Simulation summary

alpha-Al2O3 (space group R-3c), P on Al's site, net spin 1 μB at charge -3 and 0 μB at charge -4 by HSE06 (remark: one charge is never the lowest (negative U); an unsure charge correction) -> transition level ε(3-/4-) measured from the VBM 7.09 eV, transition level ε(3-/4-) measured down from the CBM 1.03 eV
anatase TiO2 (101) surface without adsorbates, etch step *TiBr + HBr(g) → *TiBr-Br + H (on 1 O) (HBr splitting its H-Br bond; once the site has reacted with 1 HBr), cell area 1.16 nm² by r2SCAN+rVV10 -> slab HOMO energy vs. vacuum before the reaction step -7.30 eV, vacuum-referenced lowest unoccupied eigenvalue of the slab prior to the step -5.29 eV
a-SiO2 (4.1 OH/nm²), bis(ethylcyclopentadienyl)ruthenium adsorbed on a full inhibitor layer of dichlorodimethylsilane (bound by SiMe2Cl2 + H* → SiC2H6Cl* + HCl; 2.8 per nm²), less one molecule per cell,, surface cell area 1.45 nm² by optB88-vdW//r2SCAN+rVV10 (remark: not checked against measurements; one patch of a glass that a learned potential made; the slab has a lower form) -> adsorption energy for molecular (undissociated) adsorption, negative if favourable -1.15 eV
gas-phase reaction Ti(NMe2)3(OCH2CF3) → Ti(NMe2)3 + OCH2CF3 by a collision-limit estimate on CCSD(T)//PBE0-D3(BJ) (remark: not checked against measurements) -> common logarithm of an upper bound on the high-pressure-limit rate constant in s⁻¹ at 200 °C -32.9, common logarithm of an upper bound on the high-pressure-limit rate constant in s⁻¹ at 300 °C -23.6, common logarithm of an upper bound on the high-pressure-limit rate constant in s⁻¹ at 400 °C -17.1
one Ta atom on free-standing monolayer 1T-ZrS2 with one S vacancy in the upper face, at the transition state for passing through by r2SCAN+rVV10 -> deformation energy, E_def, of the 2D sheet 3.83 eV
the reaction SiF3I* → SiF2I* + F* on Si-terminated C54-TiSi2(111) by optB88-vdW//rev-vdW-DF2 (remark: the same calculation in rev-vdW-DF2 missed its lab check; a lower path, on which other bonds change too, may exist; only an estimate, as no saddle converged) -> E_TS − E_IS, with the adsorbed reactant as initial state 0.79 eV, apparent activation energy relative to the gas-phase reactant 0.37 eV
wurtzite AlN with La on 8.33% of the cation sites, (0001) film at +2% biaxial strain, one quasi-random Al44La4N48 cell by PBEsol (remark: not checked against measurements) -> ε_⊥^S (static, E ⊥ c) 10.42, ε_zz (static, z ∥ c) at constant strain 12.69
periodic (101) heterostructure of rutile-structured TiO2 and ZrO2, 2 + 1 cation layers per period, relaxed at zero stress, P21/c, referred to the ideal rutile unit cell axes by LDA (remark: the same calculation in PBEsol on the r2SCAN+rVV10 structure missed its lab check; the rutile cell can't hold a distortion that may lower it) -> clamped-ion permittivity ε_∞,a 6.35, ion-clamped dielectric constant along b 6.51, ε_∞ along c 7.34
fcc Ir(111) roughened by a two-layer-high mound of about one monolayer of its own atoms, surface area per cell: 102 Å² by PBEsol + Boltzmann transport (remark: the same calculation in r2SCAN missed its lab check) -> drift-momentum loss fraction 1 − p on electron scattering (specular = 0) 0.904, excess resistivity × film thickness per surface, thick-film limit 5.31 μΩ cm nm
amorphous phase of SnO2, reaction Sn-O + HF → Sn-F + H-O of one molecule with one Sn-O bond, single typical site: bond length 2.05 Å, Sn under attack with 6 O neighbors, departing O with 3 Sn neighbors and angles to the bond of 102° and 130° by r2SCAN on r2SCAN+rVV10 geometries (remark: the same calculation in r2SCAN+rVV10 missed its lab check on reaction energies; a learned potential made the glass; other bonds change too; the search is unsure in glasses with a metal; the molecule falls apart with no barrier; the attacked bond doesn't fully break) -> reaction energy relative to the gas-phase molecule and the pristine glass (negative = exothermic) 0.49 eV
Si0.5Ge0.5(100)-(2×1), with one H on each dimer atom, after replacing 6.5 H per nm² by Br, removal of one surface atom as SiBr4(g), 1.23 nm² supercell by HSE06//r2SCAN+rVV10 (remark: not checked against measurements; an upper bound; one random arrangement of the alloy) -> energy of removal at the most favourable site found, using surface ligands where any are needed 3.35 eV
amorphous In-Ga-Zn-O (In:Ga:Zn = 1:3:2), In atom (bonded to 6 O at 2.12 to 2.36 Å), sample 2, generated by quenching, no defect introduced by r2SCAN with semicore states (remark: such values missed their lab check, which had only other elements; a learned potential made the glass) -> nuclear quadrupole interaction constant C_Q(¹¹⁵In) 170 MHz